DFT results

| crystal | symmetry | case | method | remark | result |
|---|---|---|---|---|---|
| SiH(NMe2)3 adsorbed on TiN(111), with a full layer of NH in the places of the next N | - | coverage 1.08 per nm², intact | r2SCAN+rVV10 | an idealized termination | shortest intermolecular-type (nonbonded) H···H distance, adsorbed species to surface 2.06 Å; maximum adsorption-induced Si–N bond length change 0.014 Å |
| beta-Si3N4 | P63/m | Si on N's site, on the N site with 3 Si neighbours at a mean 1.73 Å, net spin 0 μB at charge +1 and 1 μB at charge 0 | DD-r2SCAN + one-dimensional multiphonon theory with HSE06 coupling | one charge is never the lowest (negative U); depends on where the coupling is taken; such values missed their lab check badly, and real capture can be far faster | direct nonradiative multiphonon electron capture cross section at room temperature, initial charge state +1 2e-17 cm² |
| α-quartz SiO₂ | - | complex of nitrogen substituting for oxygen and an interstitial hydrogen atom (N_O–Hᵢ), charge +1, spin 1/2, about C1 symmetry, nucleus: H with 1 N at 1.03 Å, part of the defect, 1.03 Å from the atom with the most spin | PBEsol on HSE06 geometries | - | isotropic component of the ¹H hyperfine tensor -40.5 MHz; ¹H anisotropic hyperfine constant b (A∥ = a + 2b) 23.0 MHz; N↑ − N↓ in the atom's Voronoi cell 0.043 electrons |
| amorphous InGaZnO4 (cooled at 3 K/ps) | - | O atom (bonded to 1 Ga and 3 Zn; 3.75 Å from the defect) at an O vacancy (charge +2; the missing O was bonded to 1 In, 1 Ga and 2 Zn; nearest metals Zn at 2.1 Å, In at 2.2 Å, Zn at 2.3 Å, Ga at 2.6 Å and Ga at 3.6 Å) | HSE06 on r2SCAN geometries | such values missed their lab check; a learned potential made the glass; includes a lasting rearrangement of the glass | nuclear quadrupole coupling constant C_Q of ¹⁷O 2.15 MHz |
| thermal ALD of Rh on Rh(111) from RhH(CO)4, then (CH3)3CNH2 | - | doses: 10 Pa for 2 s then 100 Pa for 10 s, with 5 s purges | a mean-field microkinetic model on optB88-vdW//rev-vdW-DF2 (worse than guessing on published processes) | this model missed its lab check; the model has no sink for the precursor's carbon, so any that stays limits growth; unlimited, CVD-like growth from an endless supply of gas, with solid C favoured | net Rh gain per ALD cycle at a substrate temperature of 100 °C 18 atoms/nm²; net Rh gain per ALD cycle at a substrate temperature of 200 °C 8400 atoms/nm²; net Rh gain per ALD cycle at a substrate temperature of 300 °C 150000 atoms/nm²; net Rh gain per ALD cycle at a substrate temperature of 400 °C 140000 atoms/nm² |
| reaction acac* → CH3C(O)CHC(CH2)O* + H* on Sc/Si-terminated ScSi(010) (axes c < a < b) | - | acac: acetylacetonate | harmonic transition-state theory on rev-vdW-DF2 | this method missed its lab check on barriers; the program warned about an electronic state | lg(k_fwd/s⁻¹) at 200 °C 7.4; lg(k_fwd/s⁻¹) at 300 °C 8.3; lg(k_fwd/s⁻¹) at 400 °C 9.0; log10(k_rev/s⁻¹) at 300 °C, per site at unit coverages 3.1 |
| clean (10-10)-oriented AlN surface | - | surface Al atom (bonded to 4 N, and to Al of the adsorbate; 1.1 Å below the adsorbate-free surface's top heavy atom) beside reacted AlCl3 (split into AlCl2 (on Al and N) and Cl (on Al)), coverage = 1.08/nm2 | PBEsol ΔSCF on r2SCAN+rVV10 geometries | its lab check passed, but had no case like this; its calibration, in a metal, may not carry over; other products may be lower | Al 2p3/2 core-electron binding energy (CEBE) from the adsorbate-free substrate's vacuum level on a scale anchored to one measured line 77.74 eV |
| polar o-ZrO₂ with 12.5% of the cations replaced by Ce | - | (111) film, εxx = εyy = +2%, single SQS cell (Zr₂₈Ce₄O₆₄) | r2SCAN+rVV10 | - | density ρ 6.022 g/cm^3; effective infrared-active mode frequency 266 cm^-1 |
| gas-phase reaction Ge(NMe2)4 + H2S → Ge(NMe2)3(SH) + HNMe2 | - | - | PBE0-D3(BJ) | not checked against measurements; the barrier from the reactants' complex may be much higher | HTS − ΣH(separated reactants) at 298 K, one step 49.9 kJ mol⁻¹; ΔS^‡ of the elementary step at 298 K and 1 bar, vs. separated reactants -167 J/(mol K) |
| a-Al₂O₃ functionalized with OH at 7.2 groups/nm² | - | intact adsorbed H2O, coverage = 0.90/nm2 | r2SCAN on r2SCAN+rVV10 geometries | one small patch, and a learned potential made the glass; the surface is metastable, as it has a lower form | E_vac(with adsorbate) − E_vac(without adsorbate) -0.51 eV |
| the reaction hfac* + CH3OH* → Hhfac* + CH3O* on Ru(0001) | - | Hhfac: hexafluoroacetylacetone (enol), hfac: hexafluoroacetylacetonate | harmonic transition-state theory on optB88-vdW//rev-vdW-DF2 | the same calculation in rev-vdW-DF2 missed its lab check on barriers; a lower minimum lies just before the saddle | log10 of the forward rate constant in s⁻¹ at 200 °C, per site at unit coverages 12.2; log10 of the forward rate constant in s⁻¹ at 300 °C, per site at unit coverages 12.1; log10 of the forward rate constant in s⁻¹ at 400 °C, per site at unit coverages 12.0 |
| 4H-SiC | No. 186 | interstitial tungsten atom (Wᵢ), 4H polytype, charge +1, spin 1/2, about C3v symmetry, nucleus: C with 4 Si at 1.88 to 2.00 Å and 1 W at 2.31 Å, 2.31 Å from the atom with the most spin, mean of 3 alike | r2SCAN on HSE06 geometries | in a test radical the isotropic part was over 25% off the all-electron value | carbon-13 contact hyperfine coupling -5.05 MHz; dipolar ¹³C hyperfine coupling constant T (A∥ = a_iso + 2T) 0.29 MHz |